intermetallic AcMgZn2In in I-4m2, #119 / r²SCAN / absorption of a small sphere in water (400 to 700 nm) 13 μm²/μm³ / absorption of a small sphere in water (700 to 1350 nm) 6.0 μm²/μm³
HfFeIrSn in F-43m / r²SCAN / absorption of a small sphere in water (400 to 700 nm) 8.7 μm²/μm³ / absorption of a small sphere in water (700 to 1350 nm) 5.8 μm²/μm³
intermetallic CrFeRh2 in I-4m2, #119 / r²SCAN / absorption of a small sphere in water (400 to 700 nm) 8.6 μm²/μm³ / absorption of a small sphere in water (700 to 1350 nm) 3.1 μm²/μm³
intermetallic Au2Zn2Al in Cmc2_1, #36 / r²SCAN / absorption of a small sphere in water (400 to 700 nm) 13 μm²/μm³ / absorption of a small sphere in water (700 to 1350 nm) 3.1 μm²/μm³
La3Au2N (lanthanum gold nitride) in C2/c, #15 / r²SCAN / absorption of a small sphere in water (400 to 700 nm) 22 μm²/μm³ / absorption of a small sphere in water (700 to 1350 nm) 9.0 μm²/μm³
BaPdPtGa3 in Cmcm / r²SCAN / absorption of a small sphere in water (400 to 700 nm) 19 μm²/μm³ / absorption of a small sphere in water (700 to 1350 nm) 5.7 μm²/μm³
Sc2Mn3Si (scandium manganese silicide) in P6_3/mmc, #194 / r²SCAN / absorption of a small sphere in water (400 to 700 nm) 17 μm²/μm³ / absorption of a small sphere in water (700 to 1350 nm) 5.1 μm²/μm³
Sc3Ni2In in P4/mmm / r²SCAN / absorption of a small sphere in water (400 to 700 nm) 15 μm²/μm³ / absorption of a small sphere in water (700 to 1350 nm) 9.9 μm²/μm³
CoRhGaAl in F-43m / r²SCAN / absorption of a small sphere in water (400 to 700 nm) 19 μm²/μm³ / absorption of a small sphere in water (700 to 1350 nm) 5.8 μm²/μm³
intermetallic La5ScAg4 in P4/mmm, #123 / r²SCAN / absorption of a small sphere in water (400 to 700 nm) 24 μm²/μm³ / absorption of a small sphere in water (700 to 1350 nm) 6.4 μm²/μm³
Ho2OsB6 (holmium osmium boride) in Pbam, #55 / r²SCAN / absorption of a small sphere in water (400 to 700 nm) 9.4 μm²/μm³ / absorption of a small sphere in water (700 to 1350 nm) 3.2 μm²/μm³
intermetallic TcAuAl2 in P4/mmm, #123 / r²SCAN / absorption of a small sphere in water (400 to 700 nm) 16 μm²/μm³ / absorption of a small sphere in water (700 to 1350 nm) 7.8 μm²/μm³
intermetallic GaAlBi in P-1, #2 / r²SCAN / absorption of a small sphere in water (400 to 700 nm) 7.7 μm²/μm³ / absorption of a small sphere in water (700 to 1350 nm) 2.4 μm²/μm³
intermetallic Mg8Pd2Sn3 in Cmmm, #65 / r²SCAN / absorption of a small sphere in water (400 to 700 nm) 14 μm²/μm³ / absorption of a small sphere in water (700 to 1350 nm) 3.1 μm²/μm³
ZnAl5 in Amm2 / r²SCAN / absorption of a small sphere in water (400 to 700 nm) 1.7 μm²/μm³ / absorption of a small sphere in water (700 to 1350 nm) 0.54 μm²/μm³
intermetallic Zr2AgIn5 in Pbam, #55 / r²SCAN / absorption of a small sphere in water (400 to 700 nm) 12 μm²/μm³ / absorption of a small sphere in water (700 to 1350 nm) 5.2 μm²/μm³